Computed values

CsNaMoO4·2H2O (P212121) by r2SCAN shifted to the HSE06 gap -> energy at which direct absorption first reaches 1 per micrometre 6.25 eV, computed absorption onset relative to the band gap 0.04 eV, energy at which direct absorption first reaches 10 per micrometre 6.29 eV, direct absorption coefficient at 589 nm 0.00 per μm, ideal solar cell efficiency for a 0.5 μm thick absorber with direct absorption only 0.0 %
PrYbS$_{3}$ (Cmcm, no. 63) by r2SCAN -> mean atomic volume 24 A^3/atom
USc3Na4Te8 (R-3m) by HSE06 -> computed E$_{gap}$ 1.0 eV
K$_{3}$MgBr$_{5}$ (I4/mcm, no. 140) by r2SCAN+rVV10 -> number of electrons in occupied 3p states per K atom 6.0, barycentre of the filled part of the K 3p band referenced to the valence band edge E$_{v}$ -12.44 eV, number of electrons in occupied 4p states per Br atom 5.8, barycentre of the filled part of the Br 4p band referenced to the valence band edge E$_{v}$ -1.61 eV
Tl3InBr6 (P42/m) by r2SCAN+rVV10 -> number of electrons in occupied 4p states per Br atom 5.3, barycentre of the filled part of the Br 4p band referenced to the valence band edge E$_{v}$ -1.44 eV
K$_{5}$CrO$_{4}$F$_{2}$ (Amm2, no. 38) by r2SCAN+SOC -> orbital moment μ$_{L}$ of Cr for b-axis magnetisation -0.008 μ_B, μ$_{orb}$ of Cr (spins ∥ a) -0.008 μ_B
Ba$_{4}$AsPO (Cmcm, no. 63) by r2SCAN+SOC -> r2SCAN band gap with spin-orbit coupling 0.91 eV
Ta$_{3}$Fe$_{2}$Ru (P4/mmm, no. 123) by r2SCAN -> net spin moment 0.4 Bohr magnetons per atom